## ordered InAl0.5Ga0.5O3 (R3)
RPBE results
calculated band gap: 2.05 eV

## ordered RbBa1.5Sr1.5 (R3m), with the lattice vectors of Cs2Ba3Sr3
GGA-PBE results
mean distance to the nearest neighbour: 4.410 Å
mean distance from the Rb site to its 8 nearest neighbours: 4.432 Å

## Si7C (P-43m)
SevenNet-l3i5 (machine-learned potential) results
bulk modulus: 106 GPa

## ordered GaP0.5As0.5 (Pmn21), under biaxial strain of +2% in the (001) plane
mBJ results
hole mass (harmonic mean over directions): 0.243 m_e

## Bi6TeSe5 (P3m1), under biaxial strain of -1.5% in the (0001) plane
PBE+D3 results
volume: 30.4 Å³ per atom

## Ag2TaNbO6 (R-3)
GGA-PBEsol results
mean electron mass: 0.44 electron masses

## InGaAl5As7 (Cm), -2% uniaxial strain along [010]
vdW-DF-C09 results
hole mass (harmonic mean over directions): 0.191 m_e

## SiO2 (silica) (P6222), under uniaxial strain of +1.5% in the [1-100] direction
GGA-PBEsol results
lattice constant a: 5.162 Å
lattice constant c: 5.543 Å
density: 2.360 g/cm³
mean distance to the nearest neighbour: 1.627 Å
shortest distance from Si to its first shell of neighbours: 1.625 Å
longest distance from Si to its first shell of neighbours: 1.628 Å
measured: unstrained SiO2 (high quartz (hexagonal), P6222): a = 5.01, c = 5.47 Å (high-temperature form); unstrained SiO2 (β-quartz, P6222): density 2.53 g/cm³ (high-temperature phase)